Computed values

[r2SCAN ΔSCF on r2SCAN+rVV10 geometries] (0001) surface of α-quartz (SiO2) with 9.7 geminal silanol groups per nm², C atom (in C3H10N, which has no bond to the surface; bonded to 3 H and C) of reacted HNEtMe (turned into C3H10N (with H from the slab, with no bond to the surface)), areal coverage of 0.70 per square nanometer (remark: not checked against measurements; other products may be lower): core-level C 1s binding-energy shift (relative to C bonded to 3 H and C in gaseous HNEtMe) = 0.52 eV, initial-state part of the C 1s shift (relative to C bonded to 3 H and C in gaseous HNEtMe) = 1.26 eV, final-state (screening) part of the C 1s shift (relative to C bonded to 3 H and C in gaseous HNEtMe) = -0.74 eV
[RPBE ΔSCF on r2SCAN+rVV10 geometries] 0.25 ML O(fcc)/Ir(111)-(2×2), C atom (in C5MoO5; bonded to O and Mo; C-O 1.14 Å, C-Mo 2.00 Å; one of 2 alike) of reacted Mo(CO)6 (split into C5MoO5 (on Ir and O) and CO (on Ir)), areal coverage of 0.98 per square nanometer (remark: not checked against measurements; other products may be lower): C 1s core-level shift (work function of the adsorbate-free surface added) with respect to C bound to O and Mo in gaseous molybdenum hexacarbonyl = -2.06 eV
[r2SCAN ΔSCF on r2SCAN+rVV10 geometries] hydroxyl-covered monoclinic HfO2(-111) with OH densities of 2.3 nm⁻² (terminal) and 2.3 nm⁻² (bridging), C atom (in C4H13HfN2; bonded to 3 H and N; one of 4 alike) of the adsorbed product of the step O-Hf(NMe2)3* → O-HfH(NMe2)2* + MeN=CH2 (earlier: Hf(NMe2)4 binds at O-H and loses NMe2 as HNMe2), areal coverage of 0.76 per square nanometer (remark: not checked against measurements; the product may have lower forms): C 1s binding energy shift relative to C bonded to 3 H and one N in gas-phase TDMAH = -0.34 eV, initial-state contribution to the C 1s core-level shift relative to C bonded to 3 H and N in gas-phase Hf(NMe2)4 = 0.38 eV, core-hole screening contribution to the C 1s core-level shift with respect to C bound to 3 H and N in gas-phase TDMAH = -0.72 eV
[PBEsol ΔSCF on r2SCAN+rVV10 geometries] Cl-terminated Si(100)-(2×1) (one Cl per dimer atom), C atom (bonded to 2 N, and to Si of the surface) of intact adsorbed 1,3-dimethylimidazol-2-ylidene, areal coverage of 0.85 per square nanometer (remark: not checked against measurements; a bond of the surface opens; less sure, as electrons probably drifted into a level that the hole pulls down): core-level C 1s binding-energy shift (relative to C bonded to 2 N in gaseous IMe) = 1.89 eV
[PBEsol ΔSCF on HSE06 geometries] SiO2/4H-SiC stack with (0001) and (000-1) interfaces (model 4), C atom (bonded to 1 C at 1.53 Å and 3 Si at 1.90 to 1.93 Å; 1.2 Å from the defect's centre; 1.3 Å into the 4H-SiC from the interface at the Si face (0001) of 4H-SiC) at a regular C-C bond with added H (charge 0; spin moment 1 μB; 1.0 Å into the 4H-SiC from the interface at the Si face (0001) of 4H-SiC) in a stack (remark: atoms' shifts narrowly missed their lab check; one small model of the interface; the mean of any spin-split line; the passivant doesn't stay bonded at the defect; the named bond stays whole, and another breaks): change in the same atom's C 1s binding energy on introducing the defect = 0.09 eV
[HSE06 ΔSCF on r2SCAN+rVV10 geometries] bare amorphous InGaZnO4, C atom (bonded to 3 H and C; C-C 1.53 Å; 0.6 Å above the adsorbate-free surface's top heavy atom) of intact adsorbed GaEt3, coverage 0.86 per nm² (remark: not checked against measurements; one small patch, and a learned potential made the glass; partly dissociated, with a bond stretched by over 18%; at best metastable, as a reacted form is lower): C 1s core-level shift with respect to C bound to 3 H and one C in gas-phase triethylgallium = -0.29 eV
[PBEsol ΔSCF on r2SCAN+rVV10 geometries] clean (0001) surface of hexagonal La2O3, C atom (in C2H6N; bonded to 3 H and N) of the adsorbed product of the step SiMe3(NMe2) → SiMe3* + NMe2*, areal coverage of 0.83 per square nanometer (remark: not checked against measurements; the product may have lower forms; a little less sure, as it converged slowly): ΔBE(C 1s) vs. C bonded to 3 H and 1 N in Me3SiNMe2(g) = -1.46 eV
[r2SCAN ΔSCF on r2SCAN+rVV10 geometries] Mo(110) with half a monolayer of O adsorbed at three-fold hollows in a (2×1) pattern, C atom (bonded to O and 2 C; one of 2 alike) of intact adsorbed acetylacetone (enol), areal coverage of 0.89 per square nanometer (remark: not checked against measurements; at best metastable, as a reacted form is lower): core-level C 1s binding-energy shift (relative to C bonded to O and 2 C in gaseous Hacac, 1.31, 1.38 and 1.49 Å from its heavy neighbours, after adding the adsorbate-free surface's work function) = -1.81 eV, initial-state part of the C 1s shift (relative to C bonded to O and 2 C in gaseous Hacac, 1.31, 1.38 and 1.49 Å from its heavy neighbours, after adding the adsorbate-free surface's work function) = 1.73 eV, final-state (screening) part of the C 1s shift (relative to C bonded to O and 2 C in gaseous Hacac, 1.31, 1.38 and 1.49 Å from its heavy neighbours, after adding the adsorbate-free surface's work function) = -3.54 eV
[RPBE ΔSCF on r2SCAN+rVV10 geometries] bare Ru(0001), C atom (bonded to 3 H and C) of intact adsorbed BuOH, coverage 0.99 per nm² (remark: not checked against measurements): core-level C 1s binding-energy shift (relative to C bonded to 3 H and C in gaseous BuOH, after adding the adsorbate-free surface's work function) = -1.09 eV
[r2SCAN ΔSCF on r2SCAN+rVV10 geometries] clean NiSi(010) surface (indexed in Pnma with b as the shortest axis), C atom (bonded to H and 2 O, and to Si of the surface) of intact adsorbed HCOOH, areal coverage of 0.89 per square nanometer (remark: not checked against measurements; the thin slab distorts; the surface is metastable, as it has a lower form): ΔBE(C 1s) vs. C bonded to H and 2 O in HCOOH(g) (adsorbate-free surface work function added) = -4.25 eV, initial-state part of the C 1s shift (relative to C bonded to H and 2 O in gaseous HCOOH, after adding the adsorbate-free surface's work function) = -0.31 eV, final-state (screening) part of the C 1s shift (relative to C bonded to H and 2 O in gaseous HCOOH, after adding the adsorbate-free surface's work function) = -3.94 eV
[r2SCAN ΔSCF on r2SCAN+rVV10 geometries] α-Al2O3 (0001) (hydroxylated, bridging OH: 15.3 nm⁻²), C atom (in C2H6AlO; bonded to 2 H, C and Al) of the adsorbed product of the step O-AlEt2* + H2O → O-AlEt(OH)* + C2H6 (earlier: AlEt3 monomer binds at O-H and loses Et as C2H6), areal coverage of 0.73 per square nanometer (remark: not checked against measurements; the product may have lower forms): C 1s binding energy shift relative to C bonded to 2 H, C and Al in gas-phase triethylaluminum = -1.50 eV, initial-state part of the C 1s shift (relative to C bonded to 2 H, C and Al in gaseous AlEt3) = -0.81 eV, final-state (screening) part of the C 1s shift (relative to C bonded to 2 H, C and Al in gaseous AlEt3) = -0.69 eV
[PBEsol ΔSCF on r2SCAN+rVV10 geometries] CoSi2(111) without adsorbates, its outer trilayer consisting of one Co plane between two Si planes, C atom (bonded to 3 H and C; one of 3 alike) of intact adsorbed tBuNH2, areal coverage of 0.91 per square nanometer (remark: not checked against measurements; the hole is probably overscreened in this small cell): core-level C 1s binding-energy shift (relative to C bonded to 3 H and C in gaseous tBuNH2, after adding the adsorbate-free surface's work function) = -0.20 eV